Simulation summary

Task: estimate the LC-ωPBE-D3(BJ)/SMD//B3LYP-D4 result for aqueous Si-O scission with OH⁻ as the etching species (Si(OH)3-OSi(OH)3 cluster for SiO2) (associative pathway, 2 additional explicit waters, etchant concentration 1 mol/L) (remark: this method missed its lab check).
Answer: G(reactant complex) − G(separated reactants) at 25 °C -33.5 kJ mol⁻¹, G(TS1) − G(separated reactants) for Si–O bond formation with H transfer at 25 °C 9.7 kJ mol⁻¹, ΔG(separated reactants → intermediate adduct) at 25 °C -7.6 kJ mol⁻¹, Gibbs free energy change ΔG on going from the separated reactants to the second TS (Si–O scission) at 25 °C 8.6 kJ mol⁻¹ and Gibbs free energy of the product complex relative to the separated reactants at 25 °C -24.2 kJ mol⁻¹

Q: What does ωB97M-V/C-PCM//B3LYP-D4 give for the aqueous cleavage of the Ge-O bond of Ge(OH)3-OH by H2O2 (keeping its O-O bond) (associative pathway, 3 additional explicit waters, etchant concentration 1 mol/L) (remark: this method missed its lab check)?
A: The G(reactant complex) − G(separated reactants) at 25 °C is 16.9 kJ mol⁻¹, the relative Gibbs free energy of TS1 (Ge-O bond forming and 2 H transfers, 25 °C, separated reactants set to zero) is 69.0 kJ mol⁻¹, the Gibbs free energy of the first intermediate (adduct) relative to the separated reactants at 25 °C is 51.8 kJ mol⁻¹, the G_rel of intermediate 2 (adduct, 25 °C, reference: reactants at infinite separation) is 32.0 kJ mol⁻¹, the free energy at 25 °C of the third activated complex (cleavage of the Ge-O bond) with the separated reactants taken as zero is 35.8 kJ mol⁻¹ and the Gibbs free energy of the product complex relative to the separated reactants at 25 °C is 26.3 kJ mol⁻¹.

Task: estimate the PBE0-D3(BJ)/SMD//B3LYP-D4 result for the aqueous cleavage of the Hf-O bond of Hf(OH)3-OY(OH)2(H2O) (a cluster model of doped or mixed HfO2) by F⁻ (3 further explicit waters, etchant at 1 mol/L, a path on which the metal first binds the new group) (remark: this method missed its lab check; includes the metal's uptake of water; the metal may hold too few waters; forms with a further bridge, which can be much lower, were left out).
Answer: G(reactant complex) − G(separated reactants) at 25 °C -47.7 kJ mol⁻¹, relative Gibbs energy of TS1 (Hf-F formation, 25 °C, separated reactants taken as zero) -20.5 kJ mol⁻¹, free energy at 25 °C of the intermediate with the bond unbroken and a new non-aqua ligand on the metal centre, relative to the isolated reactants -84.2 kJ mol⁻¹, Gibbs free energy change ΔG on going from the separated reactants to the second TS (Hf–O scission) at 25 °C -33.6 kJ mol⁻¹ and Gibbs free energy of the product complex relative to the separated reactants at 25 °C -47.8 kJ mol⁻¹

Q: What does ωB97M-V/SMD//B3LYP-D4 give for the Si–O bond-breaking reaction of the SiO2 model cluster Si(OH)F2-OSiH3 with HF and H3PO4 in water (3 more waters included explicitly, 1 mol dm⁻³ etchant with its components already associated, proceeds associatively) (remark: this method missed its lab check)?
A: The G(reactant complex) − G(separated reactants) at 25 °C is 14.5 kJ mol⁻¹, the G(TS1) − G(separated reactants) for Si–F bond formation with H transfer at 25 °C is 36.7 kJ mol⁻¹, the Gibbs free energy of the first intermediate (adduct) relative to the separated reactants at 25 °C is 15.6 kJ mol⁻¹, the G_rel of intermediate 2 (adduct, 25 °C, reference: reactants at infinite separation) is 46.0 kJ mol⁻¹ and the Gibbs free energy of the product complex relative to the separated reactants at 25 °C is 23.9 kJ mol⁻¹.

Task: estimate the ωB97M-V/SMD//B3LYP-D4 result for aqueous Si-O scission with H2PO4⁻ as the etching species (Si(OSiH3)(OH)2-OSiH3 cluster for SiO2) (associative pathway, 3 additional explicit waters, etchant concentration 1 mol/L) (remark: this method missed its lab check).
Answer: G(reactant complex) − G(separated reactants) at 25 °C 12.9 kJ mol⁻¹, relative Gibbs energy of TS1 (Si-O formation, 25 °C, separated reactants taken as zero) 43.5 kJ mol⁻¹, ΔG(separated reactants → intermediate adduct) at 25 °C 35.7 kJ mol⁻¹, relative Gibbs energy of TS2 (Si-O cleavage and H transfer, 25 °C, separated reactants = 0) 56.0 kJ mol⁻¹ and Gibbs free energy of the product complex relative to the separated reactants at 25 °C 11.7 kJ mol⁻¹

Task: estimate the ωB97M-V/SMD//B3LYP-D4 result for acidic Si–O hydrolysis (cluster: Si(OSiH3)2(CH3)-OSiH3, model for: low-k SiCOH, etchant: aq. H3O⁺) (associative pathway, 3 additional explicit waters, etchant concentration 1 mol/L) (remark: this method missed its lab check; probably too high, as the hydronium must stay beside the bond).
Answer: G(reactant complex) − G(separated reactants) at 25 °C 45.0 kJ mol⁻¹, G(TS1) − G(separated reactants) for Si–O bond formation with H transfer at 25 °C 96.2 kJ mol⁻¹, ΔG(separated reactants → intermediate adduct) at 25 °C 82.2 kJ mol⁻¹, Gibbs free energy change ΔG on going from the separated reactants to the second TS (Si–O scission) at 25 °C 88.5 kJ mol⁻¹ and Gibbs free energy of the product complex relative to the separated reactants at 25 °C 62.1 kJ mol⁻¹

Task: estimate the ωB97M-V/C-PCM//B3LYP-D4 result for aqueous-phase Si–F hydrolysis of Si(OH)3-F by H2O (+3 explicit H2O, pure H2O, associative) (remark: this method missed its lab check).
Answer: G(reactant complex) − G(separated reactants) at 25 °C 7.1 kJ mol⁻¹, relative Gibbs free energy of TS1 (Si-O bond forming and 2 H transfers, 25 °C, separated reactants set to zero) 71.1 kJ mol⁻¹, ΔG(separated reactants → intermediate adduct) at 25 °C 51.2 kJ mol⁻¹, Gibbs free energy change ΔG on going from the separated reactants to the second TS (Si–F scission) at 25 °C 84.7 kJ mol⁻¹ and Gibbs free energy of the product complex relative to the separated reactants at 25 °C 30.6 kJ mol⁻¹

Task: estimate the DLPNO-CCSD(T)/CBS//B3LYP-D4 plus ωB97M-V/SMD solvation result for the SiH2(SiH3)-H + CH3COOOH reaction (Si-H oxidation in water, cluster model of Si) (stepwise oxidation mechanism, 3 additional explicit waters, etchant concentration 1 mol/L) (remark: this method missed its lab check).
Answer: G(reactant complex) − G(separated reactants) at 25 °C 27.3 kJ mol⁻¹, relative Gibbs energy of TS1 (Si-O formation, 25 °C, separated reactants taken as zero) 132.9 kJ mol⁻¹, ΔG(separated reactants → intermediate adduct) at 25 °C 114.4 kJ mol⁻¹, free energy of the second transition state (H–O bond forming, Si–H and O–O bonds breaking, hydrogen transfer) with respect to the isolated reactants at 25 °C 145.8 kJ mol⁻¹ and Gibbs free energy of the product complex relative to the separated reactants at 25 °C -398.4 kJ mol⁻¹

Q: What does ωB97M-V/SMD//B3LYP-D4 give for the attack of OH⁻ on Si(OH)3-CH2Si(OH)3 (a cluster representing SiC or SiCO) with Si–C cleavage in water (associative pathway, 3 additional explicit waters, etchant concentration 1 mol/L) (remark: this method missed its lab check)?
A: The G(reactant complex) − G(separated reactants) at 25 °C is -9.8 kJ mol⁻¹, the G(TS1) − G(separated reactants) for Si–O bond formation with H transfer at 25 °C is 31.4 kJ mol⁻¹, the ΔG(separated reactants → intermediate adduct) at 25 °C is 15.7 kJ mol⁻¹, the ΔG of TS2 vs. separated reactants (Si–C cleavage + H transfer, 25 °C) is 87.9 kJ mol⁻¹ and the Gibbs free energy of the product complex relative to the separated reactants at 25 °C is -100.3 kJ mol⁻¹.

Q: What does PBE0-D3(BJ)/SMD//B3LYP-D4 give for Si nitride Si-N scission by HF (Si(OH)F2-NHSiH3 cluster, aqueous phase) (associative pathway, 3 additional explicit waters, etchant concentration 1 mol/L) (remark: this method missed its lab check)?
A: The G(reactant complex) − G(separated reactants) at 25 °C is 16.4 kJ mol⁻¹, the relative Gibbs free energy of TS1 (Si-F bond forming and 2 H transfers, 25 °C, separated reactants set to zero) is 36.3 kJ mol⁻¹, the Gibbs free energy of the first intermediate (adduct) relative to the separated reactants at 25 °C is 8.8 kJ mol⁻¹, the Gibbs free energy change from the isolated reactants to the second transition state (hydrogen transfer) at 25 °C is 12.6 kJ mol⁻¹, the G_rel of intermediate 2 (adduct, 25 °C, reference: reactants at infinite separation) is -14.0 kJ mol⁻¹ and the Gibbs free energy of the product complex relative to the separated reactants at 25 °C is -40.7 kJ mol⁻¹.

Q: What does r2SCAN-D4/SMD//B3LYP-D4 give for the aqueous-phase hydrolysis of the Si-Ge linkage by H3O⁺ in the SiH2(GeH3)-GeH3 cluster representing SiGe (3 additional explicit water molecules, 1 M etchant, direct pathway without adduct formation) (remark: this method missed its lab check; probably too high, as the hydronium must stay beside the bond)?
A: The G(reactant complex) − G(separated reactants) at 25 °C is 36.6 kJ mol⁻¹, the ΔG‡ relative to separated reactants (Si–O forming, Si–Ge breaking, 2 H transfers, 25 °C) is 157.6 kJ mol⁻¹ and the Gibbs free energy of the product complex relative to the separated reactants at 25 °C is -1.8 kJ mol⁻¹.

Q: What does LC-ωPBE-D3(BJ)/SMD//B3LYP-D4 give for rupture of the silicon–carbon bond of the low-k organosilicate model compound Si(OH)3-CH3 by HF in an aqueous medium (associative pathway, 3 additional explicit waters, etchant concentration 1 mol/L) (remark: this method missed its lab check)?
A: The G(reactant complex) − G(separated reactants) at 25 °C is 19.3 kJ mol⁻¹, the G(TS1) − G(separated reactants) for Si–F bond formation with H transfer at 25 °C is 79.8 kJ mol⁻¹, the ΔG(separated reactants → intermediate adduct) at 25 °C is 71.3 kJ mol⁻¹, the ΔG(25 °C) for separated reactants → TS2 (2 H transfers accompanying Si–C cleavage) is 165.0 kJ mol⁻¹ and the Gibbs free energy of the product complex relative to the separated reactants at 25 °C is -78.7 kJ mol⁻¹.